Calculated properties

1. a free-standing (110) film of 8 cation layers cut from monoclinic (P21/c) ZrO2, with 5 H2O taken up on each face per 39 Å² cell: r²SCAN+rVV10 (remark: not checked against measurements; some molecules are loosely bound and turn easily; sensitive to the arrangement of H) magnitude of the difference between its faces' vacuum levels 0.00 eV, change in ionisation energy from the bare film (from the bulk band edge, mean of both faces) 0.68 eV
2. free-standing HfO2 slab (parent phase: tetragonal P42/nmc, orientation: (101), cation layers: 5), Miller indices referred to a 3.6 × 3.6 × 5.2 Å cell, 3 HCl adsorbed per 45 Å² surface cell on each side: r²SCAN+rVV10 (remark: not checked against measurements; it may have no barrier to the lower form; some molecules are loosely bound and turn easily; sensitive to the arrangement of H; only metastable) magnitude of the difference between its faces' vacuum levels 0.00 eV, change in ionisation energy from the bare film (from the bulk band edge, mean of both faces) 0.84 eV
3. a free-standing (100) film of 6 cation layers cut from monoclinic (P21/c) Hf0.5Zr0.5O2, Hf and Zr in alternate planes, with 1 × (O replaced by NH) on each face per 27 Å² cell: r²SCAN+rVV10 (remark: not checked against measurements; sensitive to the arrangement of H) magnitude of the difference between its faces' vacuum levels 0.02 eV, change in ionisation energy from the bare film (from the bulk band edge, mean of both faces) -1.48 eV
4. unsupported (-201) thin film of β-phase (C2/m) Ga2O3 with a thickness of 6 cation layers, Miller indices referred to a 12.2 × 3.0 × 5.8 Å cell, 2×1 surface cell, 1 NH3 adsorbed per 45 Å² cell on each surface: LDA on r²SCAN+rVV10 geometries (remark: not checked against measurements; sensitive to the arrangement of H) magnitude of the difference between its faces' vacuum levels 0.04 eV
5. free-standing (100)-oriented anatase TiO2 film (I41/amd, 8 cation layers thick), 2×1 slab model with a 72 Å² cross section, 4 HF added to each of its two faces: PBEsol on r²SCAN+rVV10 geometries (remark: not checked against measurements; sensitive to the arrangement of H) magnitude of the difference between its faces' vacuum levels 0.00 eV